[r2SCAN] CaAgAuSiS4 [C2, no. 5]: calculated energy gap = 1.1 eV
[r2SCAN] barium metagermanate (BaGeO3) [P212121, no. 19], (100)-oriented surface, thickness t = 9.1 Å: electron affinity = 1.4 eV
[SevenNet-l3i5 (machine-learned potential)] Ag4Al [I4/m], (110) surface, 9.0 Å film: surface energy per unit area = 1.1 J/m²
[HSE06] NaAlSe2 (sodium aluminum selenide) [I4/mcm, no. 140], (100)-oriented surface, thickness t = 11.3 Å: mean nearest-neighbor separation = 2.589 Å, slab thickness between the outermost nuclei = 10.39 Å, shortest nearest-neighbor distance = 2.406 Å
[r2SCAN] ordered Hf0.8Ti0.2N (100) surface [I4/m, no. 87], thickness t = 7.0 Å: N(E) within ~0.2 eV of EF = 0.425 states/eV per atom
[rVV10] ordered VW0.5Mo0.5S4 [P3m1, no. 156], neutral S vacancy (site 6 of 8), 36 atoms per supercell: N(E) within ~0.4 eV of EF = 0.264 states/eV per atom, spin polarization P close to the Fermi level = -32.88 %, cell spin magnetic moment = 5.255 μ_B, maximum site-projected spin moment = 0.806 μ_B
[HSE06] B1 zinc monoxide, Zr-on-Zn substitution, substituted fraction x = 1/27: calculated widest band gap in the vicinity of the Fermi level = 2.304 eV, calculated E_gap (HOMO-LUMO) = 0.000 eV [measured: undoped ZnO (adamantine, P63mc): band gap 3.3 eV (300 K)]
[r2SCAN] LaIn2BiSe4 [P2/m], neutral In vacancy (site 2 of 2), 32-atom cell: average outward displacement of the defect's nearest neighbors = -0.005 Å, maximum atomic displacement in the host lattice = 0.258 Å
[r2SCAN] Ta3Al2C (tantalum aluminum carbide) [P4132, no. 213], (001)-oriented surface, thickness t = 5.3 Å: work function φ = 3.9 eV
[PBEsol] MgLaIrGe2 (magnesium lanthanum iridium germanide) [I-4m2, no. 119], (100)-oriented surface, thickness t = 12.5 Å: work function φ = 3.7 eV
[PBEsol] Bi4As3 (bismuth arsenide) [R-3m, no. 166], neutral Bi vacancy (6-fold site), 28 atoms per supercell: N(E) within ~0.4 eV of EF = 0.472 states/eV per atom
[HSE12s] Ti3WRu4 intermetallic [R-3m, no. 166], (11-20)-oriented surface, thickness t = 6.5 Å: work function φ = 4.7 eV
[HSEsol] SrMg3SnN4 (strontium magnesium tin nitride) [Cm, no. 8], (010)-oriented surface, thickness t = 6.9 Å: ionisation energy = 4.4 eV
[r2SCAN] alpha-iron disilicide (001) surface, thickness t = 15.3 Å: surface energy per unit area = 2.3 J/m²
[r²SCAN+SOC] Rh2Cu5 intermetallic [P-1, no. 2], Au-on-Cu substitution (next to 8 Cu and 4 Rh), substituted fraction x = 1/20: N(E) within ~0.4 eV of EF = 0.918 states/eV per atom
[HSE06] VGe2O6 [C2/c]: magnetization M = 0.1 μB per atom
[HISS] Ba5Ca intermetallic [P4/mmm, no. 123], neutral Ba vacancy (next to 8 Ba), 24 atoms per supercell: N(E) within ~0.4 eV of EF = 1.299 states/eV per atom
[r2SCAN] Mo2IrNiGe2 (molybdenum iridium nickel germanide) [P-4m2, no. 115]: unit cell dimension a = 3.706 Å, unit-cell parameter c = 6.310 Å, density ρ = 11.27 g/cc, mean nearest-neighbor separation = 2.504 Å, shortest nearest-neighbor distance = 2.496 Å
[HSE06] tantalum monophosphide (TaP) [I41md, no. 109], Sn-on-Ta substitution, substituted fraction x = 1/18 (remark: doubtful: it includes the strain energy of another functional's geometry): ΔE_sub = 5.2 eV
[SevenNet-l3i5 (machine-learned potential)] ordered LiBr0.5I0.5 [I-42d, no. 122]: average volume per atom = 30 Å^3/atom
[r2SCAN] SrSn5Te6 (strontium tin telluride) [C2/m, no. 12]: E_form = -0.5 eV/atom
[HSE06] Mg3CdZn2Te6 [Cm], neutral Mg vacancy (site 1 of 3), 36-atom cell, from the pure elements (remark: doubtful: it includes the strain energy of another functional's geometry): energy of formation = 4.7 eV
[LDA] Bi5SbS4Te5 [Cm, no. 8], 2D sheet, thickness of 2 layers: hole effective mass (harmonic mean over directions) = 1.069 m₀
[PBEsol] YIrZn intermetallic [Cmcm, no. 63], neutral Y-on-Zn antisite, 36-atom supercell, elemental reference states: energy of formation = 0.5 eV
[r2SCAN] Ru4Cu3O12 (ruthenium copper oxide) [Im-3, no. 204], Sn-on-Ru substitution, 25% Sn doping: unit cell dimension a = 7.377 Å, average bond length at the dopant site (6 nearest neighbors) = 2.034 Å, lattice volume change on a per-atom basis = 2.933 %
[r2SCAN] Ti2WAl intermetallic [Fm-3m, no. 225], neutral W vacancy, 32 atoms per supercell (remark: doubtful: the average over energy may be far from the value at the Fermi level itself, and can even change the other way): N(E) within ~0.4 eV of EF = 0.661 states/eV per atom
[PBEsol+DMFT] MnBi2S4 (manganese bismuth sulfide) [P-1, no. 2], Al-on-Mn substitution (site 2 of 2), substituted fraction x = 1/4 (remark: not the ground state): maximum long-time d-shell magnetic moment in the paramagnetic phase = 4.784 μ_B, maximum short-time (τ = 0) d-shell moment = 4.807 μ_B
[r²SCAN+D3(BJ)] Ta5GaB2 (tantalum gallium boride) [Fmmm, no. 69], neutral Ga-on-Ta antisite (14-fold site), 32 atoms per supercell: N(E) within ~0.4 eV of EF = 0.352 states/eV per atom
[MACE-MPA-0 (machine-learned potential)] TiCoSi (titanium cobalt silicide) [P4/nmm, no. 129], neutral Si-on-Co antisite, 24-atom supercell, elemental reference states: energy of formation = 0.5 eV
[PET-OMat-S (machine-learned potential)] Pd3PtZnCd [I4/mmm]: Hill shear modulus = 44.31 GPa, VRH Young's modulus = 120.7 GPa, highest zone-center phonon frequency of the computed cell = 194.3 cm⁻¹, isotropic Poisson ratio (VRH) = 0.361, longitudinal sound speed in the polycrystalline material = 4.104 km/s, S-wave velocity of the polycrystalline material = 1.912 km/s
[r2SCAN] AlB3P4 [R3m, no. 160]: unit cell dimension a = 3.352 Å, unit-cell parameter c = 33.78 Å
[r2SCAN] Ca3Pt6PdB2 (calcium platinum palladium boride) [C2/m, no. 12], Cu-on-Pt substitution, substituted fraction x = 1/18: ΔE_sub = 1.1 eV